Calculated properties

[DFT-PBE] AgAl3 (R-3m), on the lattice of NiAl3: resistivity times mean free path, ρλ (along c) = 8.215 10⁻¹⁶ Ω m²
[DFT (LDA)] Zr₃SiO₈ (P4/mmm, No. 123), constrained to the Zr₃TiO₈ lattice: electron effective mass = 0.31 m_e
[r²SCAN+D3(BJ)] wolframite-type ScTaO4 (P2/c): energy relative to the P-4m2 structure = -134.8 meV/atom
[DFT-PBEsol] lanthanum gadolinium oxide (P3m1, No. 156): hole mass (harmonic mean over directions) = 1.259 m_e, largest spin moment on one atom = 6.779 μB
[PBE0] rock-salt barium monosulfide (Fm-3m, No. 225): theoretical band gap = 3.86 eV [measured: band gap = 3.8 eV (rock salt)]
[DFT-PBE] Al3P2As (P3m1): lowest optical phonon at the zone centre (negative if imaginary) = 78.74 cm⁻¹, mean electronic relative permittivity = 8.538, long-wavelength refractive index (mean over directions) = 2.922, birefringence (extraordinary less ordinary index) = 0.000
[DFT-PBE] Cd₄Se₃S (P-43m, No. 215), -0.5% biaxial strain parallel to (001): density = 5.187 g/cm³, mean distance to the nearest neighbour = 2.622 Å, shortest distance from Se to its first shell of neighbours = 2.675 Å, longest distance from Se to its first shell of neighbours = 2.675 Å, strain normal to the (001) plane = 0.697 %
[GFN1-xTB (tight binding)] Ge₇Si (P3m1, No. 156): volume = 24.0 Å³/atom